Computed values

According to DFT-PBEsol, Ir7Rh3 (P-1) has a density of states within about 0.4 eV of the Fermi level of 1.059 states/eV per atom.
At the DFT-HSE06 level, a neutral Zn-on-Ag antisite (ZnAg) in tetragonal Zr4AgZn (P4/mmm) (24-atom cell, from the pure elements) (remark: doubtful: it includes the strain energy of another functional's geometry) shows a formation energy of -0.1 eV.